Simulation summary

Ti7Nb2N9 in Fm-3m, (100) surface
functional: r²SCAN
E_vac − E_F: 3.0 eV

Al4CuPtNa2Si2 (001) in I4/mmm, No. 139
functional: r²SCAN
E_vac − E_F: 2.2 eV

Nd5NSe4 (10-3) in P2_1/m, No. 11
functional: r²SCAN
E_vac − E_F: 2.9 eV

Cu3O4 (110) in P-1, No. 2
functional: r²SCAN
E_vac − E_F: 6.3 eV

Pt2Ir6B8IBr2 (001) in P-1, No. 2
functional: GGA-PBEsol
E_vac − E_F: 5.4 eV

FeB-type YPt in Pnma, (210) surface
functional: GGA-PBEsol
E_vac − E_F: 3.5 eV

Cd12Mg17 (100) in I-43m, No. 217
functional: r²SCAN
E_vac − E_F: 3.8 eV

B2 CoHf (210) in Pm-3m, No. 221
functional: r²SCAN
E_vac − E_F: 3.9 eV

Cu2ZrScAs3 (10-10) in P6_3mc, No. 186
functional: r²SCAN
E_vac − E_F: 4.5 eV

WTaCN (100) in Pmm2, No. 25
functional: r²SCAN
E_vac − E_F: 5.0 eV

Ca3Sc2Sn3 in P63/mcm, (10-10) surface
functional: r²SCAN
E_vac − E_F: 3.0 eV

Al2YSi2 (0001) in P-3m1, No. 164
functional: r²SCAN
E_vac − E_F: 4.2 eV